Computed values

transition-state theory on ωB97M-V//r²SCAN+rVV10 gives the reaction Hf(NMe2)4 → HfC6H18N3* + C2H6N(H)* (in which the surface's O-H bond parts, with what it took from the surface in brackets; Hf(NMe2)4 = tetrakis(dimethylamido)hafnium) on hydroxylated monoclinic HfO₂(1̄11) surface with 2.3 terminal and 2.3 bridging OH groups per nm² (1.31 nm² supercell, gas pressure 10 Pa) (remark: r2SCAN+rVV10 missed its lab check on sticking probabilities; with estimated vibrations) a base-10 logarithm of the unimolecular rate constant from the adsorbed state in s⁻¹ at 250 °C of 0.4.
r²SCAN-D4//ωB97X-D3(BJ) gives the gas-phase dissociative electron attachment e⁻ + LaMe2 → LaMe⁻ + CH3 (remark: not checked against measurements) a thermochemical threshold at 0 K of 1.78 eV.
rev-vdW-DF2 gives an adlayer of Cp on Al-terminated γ-TiAl(110) (surface cell area 1.83 nm²) a Φ(θ = 3.8 nm⁻²) of 4.18 eV, a q_Bader per adsorbate (average, 3.8 nm⁻²) of -0.75 e, a Φ(θ = 4.4 nm⁻²) of 4.16 eV and a q_Bader per adsorbate (average, 4.4 nm⁻²) of -0.75 e.
HSE06 hybrid DFT predicts that a peroxide O-O bond arising from self-trapping of holes (net charge +2) in amorphous In-Ga-Zn-O with [In]:[Ga]:[Zn] = 1:1:2 (at most a few Å from an O site at E_VBM, starting coordination 3 × Zn (r = 1.88, 1.90, 1.91 Å), μ_e at the CBM, vs. the perfect film) (remark: a learned potential made the glass; not checked against measurements, and a related check on crystals missed; one site in one model; includes a lasting rearrangement of the glass) has a defect formation energy, q = +2 of 3.66 eV.
r²SCAN+rVV10 predicts that the reaction N-H* + MgCp2 → N-Mg(C5H5)* + CpH (first ligand exchange) on β-Si3N4(0001) with 6.0 NH2 and 6.0 NH per nm² (1.50 nm² cell) has a TS distance between the H and C atoms that become bonded of 1.26 angstrom, a TS distance between the Mg and N atoms that become bonded of 2.03 angstrom, a R(N-H) in the transition-state geometry, bond broken of 1.62 angstrom, a TS bond length r(Mg–C), shortest of 5 bonds broken in the reaction of 2.51 angstrom, a TS bond length r(Mg–C), longest of 5 bonds broken in the reaction of 3.05 angstrom and a lower limit of the transition-state imaginary frequency of 515 cm-1.
PBEsol at r²SCAN's lattice gives the (Au_Si + C_Si) complex in elemental silicon (Si) (charge +1, Cs but nearly C3v symmetry, local vibrational mode: the 2nd highest of 2) a harmonic frequency calculated in the 64-atom host supercell with one k-point of 610 cm-1.
r²SCAN+rVV10 gives B3 (zinc blende) GaN substitutionally doped with 4.17 cation% Zn and 4.17 anion% O (stress-free, Ga₄₆Zn₂N₄₆O₂ SQS supercell, one configuration) a cell volume per cation of 22.67 Å³.
CCSD(T)//ωB97X-D3(BJ) gives the gas-phase dissociative electron attachment e⁻ + P(tBu)Cl2 → PCl2⁻ + tBu (remark: not checked against measurements) a thermochemical threshold at 0 K of 1.22 eV.